| Formula | Symmetry | Case | Functional | Remark | ΔE$_f$ [eV] |
|---|---|---|---|---|---|
| W$_{11}$Mo$_5$ | Pm, monoclinic | neutral missing W atom (site 1 of 8), 32-atom supercell, W-rich conditions | r2SCAN meta-GGA | doubtful | 3.6 |
| Pt$_2$Pd$_8$Sn | P-1, triclinic | neutral missing Pd atom (site 1 of 4), 33-atom cell, chemical potentials of the pure elements | r2SCAN meta-GGA | - | 1.1 |
| La$_6$CO$_5$ | C2/m, monoclinic | neutral missing La atom (site 2 of 2), 36-atom cell, chemical potentials of the pure elements | r2SCAN meta-GGA | - | 2.2 |
| YAsTe | P4/nmm, tetragonal | neutral missing Y atom, 48-atom cell, chemical potentials of the pure elements | r2SCAN meta-GGA | doubtful: the cells may differ in a second way, such as a distortion that only some of them made, so their differences needn't come from the stated change | 5.7 |
| ScFeAl2 | P4/mmm | neutral Al vacancy, 32-atom cell, from the pure elements | r2SCAN meta-GGA | doubtful: it relaxed to a cell whose proportions differ from the given one's by over 8% | 2.3 |
| Nb$_2$CN | Cmc2$_1$, orthorhombic | neutral missing Nb atom, 32-atom cell, chemical potentials of the pure elements | DFT-LDA | doubtful: it includes the strain energy of another functional's geometry | 5.0 |
| ScIn$_6$GaN$_8$ | C2/m, monoclinic | neutral Sc antisite on the In site (site 3 of 3), 32-atom cell, chemical potentials of the pure elements | HSE06 hybrid DFT | doubtful: it includes the strain energy of another functional's geometry | -4.6 |
| Si$_4$Ge$_3$Sn | Amm2, orthorhombic | neutral Si antisite on the Sn site, 32-atom cell, chemical potentials of the pure elements | AM05 | doubtful: it includes the strain energy of another functional's geometry | -0.6 |
| Ba$_4$Rh$_2$AuZn | P-6m2, hexagonal | neutral missing Au atom, 32-atom cell, chemical potentials of the pure elements | BEEF-vdW | doubtful: it includes the strain energy of another functional's geometry | 0.8 |
| Hf$_5$ZrC$_6$ | P-3m1, trigonal | neutral missing C atom (site 1 of 3), 36-atom cell, chemical potentials of the pure elements | rMS-RPBEl | doubtful: it includes the strain energy of another functional's geometry | 0.9 |
| Sr$_2$InAs$_2$ | Cc, monoclinic | neutral H interstitial, 30-atom cell, chemical potentials of the pure elements | GGA-PBEsol | - | -0.3 |
| LaTiAlGe2 | I-4m2 | neutral Ti-on-Al antisite, 25-atom cell, from the pure elements | r²SCAN+SOC | doubtful: it includes the strain energy of another functional's geometry | -0.5 |
| Ti$_4$V$_2$C$_3$N$_3$ | P3m1, trigonal | neutral C antisite on the N site (site 3 of 3), 48-atom cell, chemical potentials of the pure elements | GAM | doubtful: it includes the strain energy of another functional's geometry | 1.1 |
| HfCo$_4$Ag | F-43m, cubic | neutral Ag antisite on the Hf site, 24-atom cell, chemical potentials of the pure elements | GGA-PBEsol | - | 3.0 |
| Fe$_2$CoSnN | P4/mmm, tetragonal | neutral missing Fe atom, 30-atom cell, chemical potentials of the pure elements | GGA-PBEsol | - | 0.2 |
| Sr$_2$FeO$_3$ | Immm, orthorhombic | neutral Kr interstitial, 30-atom cell, chemical potentials of the pure elements | GGA-PBEsol | doubtful | 5.7 |
| MoCuAl$_{10}$ | P-1, triclinic | neutral Mo antisite on the Al site (next to 9 Al and 3 Mo), 36-atom cell, chemical potentials of the pure elements | r2SCAN meta-GGA | - | 0.1 |
| ScNiAl | P31m, trigonal | neutral missing Ni atom (6-fold site), 27-atom cell, chemical potentials of the pure elements | MACE-MPA-0 (machine-learned potential) | - | 1.4 |
| Cd3Zn2S4Te | Imm2 | neutral Zn vacancy (next to 2 S and 2 Te), 30-atom cell, from the pure elements | HSE06 hybrid DFT | doubtful: it includes the strain energy of another functional's geometry | 2.5 |
| PtTiNb$_2$S$_8$ | P3m1, trigonal | neutral missing Nb atom (site 1 of 2), 36-atom cell, chemical potentials of the pure elements | r²SCAN+D3(BJ)-ATM+SOC | doubtful: it includes the strain energy of another functional's geometry | 5.5 |
| Ta$_3$Au | P4/mmm, tetragonal | neutral missing Au atom, 32-atom supercell, Ta-rich conditions | GGA-PBEsol | - | 2.4 |
| Sc$_3$Rh$_2$PdGa$_3$ | P31m, trigonal | neutral Ga antisite on the Rh site, 27-atom cell, chemical potentials of the pure elements | PET-OMat-S (machine-learned potential) | - | 0.4 |
| CsRbHgF6 | P3m1 | V(F)⁰ center (3-fold site), 27-atom cell, μi = μi(pure element) | GGA-PBEsol | doubtful: the cells may differ in a second way, such as a distortion that only some of them made, so their differences needn't come from the stated change | 0.4 |
| Ti$_2$Cu$_3$Al$_3$ | Pmmm, orthorhombic | neutral Cu antisite on the Ti site, 32-atom cell, chemical potentials of the pure elements | r2SCAN meta-GGA | - | 1.0 |